DFT results

crystal & symmetry & method & result \\
\hline
ZrB (zirconium monoboride) & R-3m, #166 & r2SCAN & bulk modulus 157 GPa \\
Sc2OTe2 & C2/m & HSE06 & calculated min. direct gap 1.64 eV \\
tetragonal SRO327 & - & r2SCAN & formation enthalpy -2.23 eV atom⁻¹ \\
SrCu$_3$Ga$_2$ & Cmcm, #63 & r2SCAN & formation enthalpy -0.26 eV atom⁻¹ \\